{"compound": "Ge3Si2C", "space_group": "P3m1", "method": "DFT (PBEsol)", "enthalpy of formation [eV atom⁻¹]": 0.35}
{"compound": "monoclinic ordered Cd0.6Zn0.4S", "space_group": "Cm", "method": "PET-OMat-S (machine-learned potential)", "enthalpy of formation [eV atom⁻¹]": -0.70}
{"compound": "Hf5Co4Ni", "space_group": "P4/mmm", "method": "RPBE", "remark": "doubtful: it includes the strain energy of another functional's geometry", "enthalpy of formation [eV atom⁻¹]": -0.34}
{"compound": "Sb2SSeI2", "space_group": "Pmc21", "system": "sheet, 1 layer", "method": "PBE+D3(BJ)", "enthalpy of formation [eV atom⁻¹]": -0.41}
{"compound": "ThNi", "space_group": "Pnma", "method": "PET-OMat-S (machine-learned potential)", "enthalpy of formation [eV atom⁻¹]": -0.43}
{"compound": "rhombohedral Ag2Ti3TeP6O24", "space_group": "R3", "method": "MACE-MPA-0 (machine-learned potential)", "enthalpy of formation [eV atom⁻¹]": -2.35}
{"compound": "orthorhombic CrGeTe2", "space_group": "Pnnm", "method": "DFT (PBE)", "remark": "doubtful: it includes the strain energy of another functional's geometry", "enthalpy of formation [eV atom⁻¹]": 0.02}
{"compound": "WRh3", "space_group": "P63/mmc", "method": "DFT (r2SCAN)", "remark": "doubtful: it includes the strain energy of another functional's geometry", "enthalpy of formation [eV atom⁻¹]": -0.26}
{"compound": "monoclinic ordered TiGe0.5Si1.5", "space_group": "C2", "method": "SevenNet-0 (machine-learned potential)", "enthalpy of formation [eV atom⁻¹]": -0.55}
{"compound": "TaNbAsP", "space_group": "Imm2", "method": "DFT (PBEsol)", "enthalpy of formation [eV atom⁻¹]": -0.87}
{"compound": "La3Pt3InGa2", "space_group": "Amm2", "method": "DFT (r2SCAN)", "enthalpy of formation [eV atom⁻¹]": -1.12}
{"compound": "TiCrS4", "space_group": "P2/m", "system": "sheet, 1 layer", "method": "PET-OMat-S (machine-learned potential)", "remark": "doubtful: it includes the strain energy of another functional's geometry", "enthalpy of formation [eV atom⁻¹]": -0.92}